Simulation summary

## Hf2ZrSe3Te3 in Cm, -1% uniaxial strain along [010]
vdW-DF2 results
density of states within about 0.2 eV of the Fermi level: 0.188 states/eV per atom

## AsBrZn2 in P3m1
PET-OMat-S (machine-learned potential) results
remark: without LO-TO splitting
highest zone-center phonon frequency: 255 cm⁻¹

## GeS2Se2Sn, 2D slab
PBE+D3(BJ) results
remark: doubtful
ionization potential: 5.76 eV

## Ti2CN in Pmm2, +1.6% uniaxial strain along [010]
r²SCAN results
density of states within about 0.2 eV of the Fermi level: 0.633 states/eV per atom
mean Fermi velocity: 2.497 10⁵ m/s
energy relative to the unstrained cell: 3.196 meV/atom
uniaxial stress, positive in tension: 6.382 GPa

## In8SSe5Te2 in Pm
MACE-MPA-0+D3(BJ) (machine-learned potential) results
shear modulus (Hill average): 13.17 GPa
Young's modulus (Hill average): 34.07 GPa

## MoO9W2 in Cmmm, under an applied pressure of 5 GPa
HSE06@PBE results
theoretical band gap: 1.86 eV

## Cd3SSeTe in P3m1, -1.5% biaxial strain in the (0001) plane
PET-OMat-S (machine-learned potential) results
energy relative to the unstrained cell: 3.191 meV/atom
mean in-plane stress, positive in tension: -1.143 GPa

## rubidium hexafluorostannate (Rb2SnF6) in P-3, applied [0001]–[1-100] shear of +1.8%
PBE results
mean electron effective mass: 0.71 electron masses

## CuGa2LiS4 in C2
PBEsol results
remark: doubtful
lattice constant b: 10.44 Å

## TaSi3C4 in P3m1
r²SCAN results
remark: doubtful: it includes the strain energy of another functional's geometry
formation energy: -0.13 eV per atom

## CrGa2Mn in Fm-3m
LDA results
volume: 12.3 Å³ per atom

## Co6MnPt in P4/mmm, -1% strain applied along the [110] axis
PBEsol results
remark: doubtful
lattice constant a: 3.511 Å
lattice constant c: 7.091 Å
density: 11.47 g/cm³
mean distance to the nearest neighbour: 2.450 Å
shortest distance from Mn to its first shell of neighbours: 2.443 Å
longest distance from Mn to its first shell of neighbours: 2.494 Å